Calculations on a Sb-for-Sn substitution (SbSn) (next to 3 In, 4 Ni and 2 Rh) in intermetallic RhNi5In3Sn3 (space group No. 25) (1 in every 6 substituted) with r2SCAN meta-GGA yield a density of states within about 0.4 eV of the Fermi level of 0.491 states/eV per atom.
With vdW-DF3-opt1, we obtain for Cu2SiSe4 (101) (space group No. 121) (d_slab = 18.9 Å) a work function of 5.64 eV.
With vdW-DF, we obtain for In substituting for Ge in Cs2GeSb2 (space group C2/c) (1 in 6) (remark: doubtful: it includes the strain energy of another functional's geometry) a substitution energy of -0.04 eV.
With r2SCAN+D3(BJ), we obtain for GaIn3Se3S (space group No. 6) a lattice constant a of 8.599 Å, a lattice constant b of 3.911 Å, a lattice constant c of 13.56 Å, a density of 5.150 g/cm³, a mean distance to the nearest neighbour of 2.534 Å and a β of the conventional cell of 105.0 °.
With vdW-DF3-opt1, we obtain for intermetallic Cu3In2 (0001) (space group No. 164) (d_slab = 16.1 Å) a work function of 4.37 eV.
Calculations on a Fe-for-vanadium substitution (Fe_V) (site 1 of 3) in hafnium vanadium oxide HfV3O8 (space group No. 47) (1 in every 9 substituted) with HSE06 hybrid DFT (remark: doubtful: it includes the strain energy of another functional's geometry) yield a substitution energy of 4.28 eV.
With DFT (PBEsol), we obtain for Al2Te2Se (space group No. 109) a hole mass (harmonic mean over directions) of 0.339 m_e, an elastic constant C11 of 59.75 GPa, an elastic constant C12 of 12.91 GPa, an elastic constant C13 of 5.94 GPa, an elastic constant C33 of 31.12 GPa and an elastic constant C44 of 12.70 GPa.
With vdW-DF-cx, we obtain for a F-for-O substitution (FO) (site 4 of 6) in zirconium tungsten oxide ZrW2O8 (space group No. 31) (1 in every 32 substituted) a calculated widest gap near the Fermi level of 3.094 eV and a calculated gap between filled and empty levels of 0.000 eV. In the lab, undoped ZrW2O8 (P213) shows a band gap of 4.0 eV (powder).
With HSE06 hybrid DFT, we obtain for a neutral Rh-on-Cu antisite (RhCu) in intermetallic ScRhCu2 (space group No. 123) (pure-element reservoirs, 32-atom supercell) (remark: doubtful: it includes the strain energy of another functional's geometry) a formation energy of -1.42 eV.
Calculations on Ga4N3As (010) (space group No. 8) (d_slab = 8.4 Å) with DFT (PBEsol) yield a surface energy of 0.60 J/m².
Calculations on LaBaNO (100) (space group No. 29) (d_slab = 11.1 Å) with HISS yield a calculated smallest direct gap of 1.688 eV.
With DFT (PBEsol), we obtain for intermetallic FeCo5Al6 (space group No. 65) (remark: without LO-TO splitting) a highest zone-center phonon of 426 cm⁻¹.